Calculated properties

| Formula | System | Method | Remark | Cl–O bond length to the surface [Å] | Height relative to the topmost heavy atom of the surface before adsorption [Å] |
|---|---|---|---|---|---|
| clean (0001)-oriented α-Al2O3 surface | Cl atom (bonded to O of the surface) of reacted Cl2 (split into Cl (on O) and Cl (on Al)), adsorbed at a surface density of 0.73 × 10¹⁴ per cm² | r²SCAN+rVV10 | other products may be lower | 1.69 | 1.6 |